Simulation summary

MgAgP (F-43m, cubic), (110) surface, 10.7 Å thick
functional: HSE12s
CBM depth below vacuum: 3.79 eV

TaAu, (101) film, ≈12-Å-thick layer, film plane {111} in the underlying cubic frame, outermost Ta exchanged for V
functional: PBEsol
mean distance to the closest neighbouring atom: 2.758 Å
vertical distance between the top and bottom atoms: 9.340 Å
first-neighbor distance from a substitutional site to the film's host atoms: 2.666 Å

4Hb-TaS2 (P63/mmc), I substituting for S (site 1 of 2), 1 in 24
functional: v2-sregTM
DOS near EF (about ±0.4 eV): 0.542 states/eV per atom

MnNi2Al3, (110) film, thickness ≈ 8 Å
functional: HSEsol
theoretical E_gap: 0.00 eV

Sc2SeS (P6_3/mmc, hexagonal), bromine atom occupying a selenium lattice site (Br_{Se}), 1/8 substitution
functional: r²SCAN
substitution energy E_sub: 1.33 eV

Ga4SiO8 (C2/m, monoclinic), (001) surface, 7.5 Å thick
functional: PBEsol
ionization potential: 6.72 eV

Pb2HfNbO6 (I4mm, tetragonal), neutral oxygen vacancy (V_{O}) (site 2 of 3), cell size N_atoms = 30
functional: MVS
DOS near EF (about ±0.4 eV): 0.339 states/eV per atom

Au4AgCu2Sn5 (P3m1, trigonal)
functional: rev-vdW-DF2
DOS near EF (about ±0.4 eV): 0.385 states/eV per atom

O3-LiMoO2, (10-10) surface, 8.0 Å thick
functional: HSE12s
remark: doubtful
E_vac − EF: 3.45 eV

Au2Ag12In5, (100) film, thickness t ≈ 13 Å (ordered-cell indices), Sn substitution at the outermost In sites
functional: r²SCAN
E_vac − EF: 4.40 eV

CsCl-type ruthenium monosilicide, platinum atom occupying a silicon lattice site (Pt_{Si}), 1/16 substitution
functional: optB88-vdW
remark: doubtful: it includes the strain energy of another functional's geometry
substitution energy E_sub: 1.96 eV

Ba2AgAuAs2 (P-6m2, hexagonal), (11-20) surface, 9.1 Å thick
functional: PBEsol
surface energy: 0.78 J/m^2

Mo2Ga2C (P6_3/mmc, hexagonal)
functional: PET-MAD-S 1.6 (machine-learned potential)
elastic tensor component C44: 70.54 GPa
ν_VRH: 0.299

FrScSe2 (P63/mmc), (11-20) surface, 8.0 Å film
functional: PBEsol
theoretical smallest valence-to-conduction band gap at the same k-point: 1.754 eV

Ti3Mo2Si3C8 (P3m1, trigonal), gallium atom occupying a silicon lattice site (Ga_{Si}) (site 1 of 3), 16.7% Ga-doped
functional: OFR2
DOS near EF (about ±0.4 eV): 0.340 states/eV per atom

AcZnAsO (P4/nmm, tetragonal), (100) surface, 8.3 Å thick
functional: r²SCAN
theoretical E_gap: 1.39 eV